{"formula": "interstitially incorporated C close to where the SiO2 film meets the 4H-SiC(1-100) substrate", "case": "0.1 Å into the amorphous SiO2 from interface 1, bonded to 1 C + 1 O + 1 Si at charge +2, bonded to 1 C + 3 Si at charge -2", "xc": "HISS", "remark": "one site in one model; includes a wider rearrangement of the stack; the same calculation in HSE06 missed its lab check", "spacing of the (q/q−1) and (q+1/q) charge transition levels, U_eff = ε(q/q−1) − ε(q+1/q), at q = +1 [eV]": 0.03, "spacing of the (q/q−1) and (q+1/q) charge transition levels, U_eff = ε(q/q−1) − ε(q+1/q), at q = 0 [eV]": 1.97, "spacing of the (q/q−1) and (q+1/q) charge transition levels, U_eff = ε(q/q−1) − ε(q+1/q), at q = -1 [eV]": 0.73}
{"formula": "O_i in low-density a-InGaZnO4 (ρ = 5.53 g/cm³)", "case": "at a site where it rests at charge 0 as a peroxide ion, with O bonded to Zn at 2.06 Å, Ga at 2.23 Å, In at 2.43 Å, and O bonded to Zn at 2.03 Å, In at 2.19 Å", "xc": "r²SCAN", "remark": "a learned potential made the glass; not checked against measurements, and a related check on crystals missed; a single hole may be bound too weakly; one site in one model", "effective correlation energy U [eV]": 0.02}
{"formula": "Si dangling bond (backed by three O) near the interface of SiO2 on Si(001) under 1.5% biaxial compression", "case": "within non-crystalline SiO2, 3.3 Å from interface no. 2", "xc": "r²SCAN", "remark": "one site in one model; the same calculation in HSE06 missed its lab check", "spacing of the (q/q−1) and (q+1/q) charge transition levels, U_eff = ε(q/q−1) − ε(q+1/q), at q = 0 [eV]": 1.82}
{"formula": "N-for-O substitution in amorphous In-Ga oxide with 2 In to every 1 Ga", "case": "original local environment of the O site: 2 Ga at 1.85 and 2.23 Å, 2 In at 2.17 and 2.18 Å", "xc": "HSE06 (relaxed in HSE06)", "remark": "a learned potential made the glass; not checked against measurements, and a related check on crystals missed; one site in one model", "effective correlation energy U [eV]": -0.31}
{"formula": "gallium dangling bond back-bonded to three nitrogen atoms near the interface of SiO2 on polar Al0.25Ga0.75N faces", "case": "in Al0.25Ga0.75N, 0.6 Å from the metal-polar Al0.25Ga0.75N(0001)/SiO2 interface (no. 1)", "xc": "HISS", "remark": "one site in one model; the same calculation in HSE06 failed its lab check on Si and SiC", "spacing of the (q/q−1) and (q+1/q) charge transition levels, U_eff = ε(q/q−1) − ε(q+1/q), at q = 0 [eV]": 0.67}
{"formula": "interstitial O2 in amorphous InGaZnO_x (In:Ga:Zn = 2:1:1)", "case": "void-adjacent site, q = 0 geometry: triplet O2, d(O–Zn) = 2.43 Å, no metal bond on the second O", "xc": "HSE06 (relaxed in HSE06)", "remark": "a learned potential made the glass; not checked against measurements, and a related check on crystals missed; one site in one model", "effective correlation energy U [eV]": -0.72}
{"formula": "O vacancy in the vicinity of the a-InGaZnO4/a-SiO2 interface", "case": "3.1 Å from interface 2 in a-InGaZnO4, coordinated by 1 Ga, 1 In and 1 Zn", "xc": "r²SCAN", "remark": "one site in one model; not converged with the cell's size; a lower structure may be missing; the same calculation in HSE06 missed its lab check", "spacing of the (q/q−1) and (q+1/q) charge transition levels, U_eff = ε(q/q−1) − ε(q+1/q), at q = +1 [eV]": -0.07}
{"formula": "interstitial O2 in amorphous In-Zn-O (In:Zn = 2:1)", "case": "at a site beside a void where it rests at charge 0 as a triplet O2 molecule, with O bonded to Zn at 2.33 Å, and O bonded to Zn at 2.35 Å", "xc": "HISS", "remark": "a learned potential made the glass; not checked against measurements, and a related check on crystals missed; one site in one model; includes a lasting rearrangement of the glass", "effective correlation energy U [eV]": 0.32}
{"formula": "interstitial oxygen in amorphous indium zinc oxide (In:Zn = 1:3)", "case": "at a site where it rests at charge 0 as a peroxide ion, with O bonded to Zn at 2.12 Å, In at 2.16 Å, and O bonded to Zn at 1.99 Å, Zn at 2.04 Å, Zn at 2.13 Å", "xc": "HISS", "remark": "a learned potential made the glass; not checked against measurements, and a related check on crystals missed; a single hole may be bound too weakly; one site in one model", "effective correlation energy U [eV]": -0.66}
{"formula": "interstitial O in amorphous In-Ga-Zn oxide (In:Ga:Zn = 1:1:2)", "case": "at a site where it rests at charge 0 as a peroxide ion, with O bonded to Ga at 1.93 Å, In at 2.19 Å, and O bonded to In at 2.07 Å, Zn at 2.20 Å", "xc": "HSE06 (relaxed in HSE06)", "remark": "a learned potential made the glass; not checked against measurements, and a related check on crystals missed; one site in one model", "effective correlation energy U [eV]": -0.48}
{"formula": "interstitial oxygen in amorphous gallium zinc oxide (Ga:Zn = 5:1)", "case": "site that forms a peroxide in charge state 0, with one O bonded to Ga at 2.00 Å and Zn at 2.32 Å and the other to Ga at 1.89 and 1.93 Å", "xc": "r²SCAN", "remark": "a learned potential made the glass; not checked against measurements, and a related check on crystals missed; a single hole may be bound too weakly; one site in one model", "effective correlation energy U [eV]": -0.64}
{"formula": "one N atom replacing one O atom in amorphous In-Ga-Zn oxide (In:Ga:Zn atomic ratio 2:1:2)", "case": "where the host O had one 1.98 Å bond to Zn and two bonds to In of 2.08 and 2.09 Å", "xc": "HSE06 (relaxed in HSE06)", "remark": "a learned potential made the glass; not checked against measurements, and a related check on crystals missed; one site in one model", "effective correlation energy U [eV]": 0.36}